Calculated properties

- orthorhombic Nb₂Pd₅Ru in Pbam, neutral palladium antisite on the ruthenium site (Pd_Ru), 32 atoms per supercell, pure elements as reference: hybrid DFT (HSE06) (remark: doubtful: it includes the strain energy of another functional's geometry) ΔEf 0.55 eV
- orthorhombic GaPt₂Ti in Pmmn, neutral gallium antisite on the titanium site (Ga_Ti), 32 atoms per supercell, pure elements as reference: DFT-PBEsol ΔEf 1.58 eV
- trigonal S₂Se₄TiZr₂ in P3m1, neutral selenium vacancy defect (v_Se) (site 2 of 4), 36 atoms per supercell, pure elements as reference: HSE06+D3(BJ) (remark: doubtful: it includes the strain energy of another functional's geometry) ΔEf 4.24 eV
- tetragonal GaHf₂O₆Rb in P4/mmm, neutral gallium antisite on the hafnium site (Ga_Hf), 30 atoms per supercell, pure elements as reference: DFT (r2SCAN) ΔEf 7.30 eV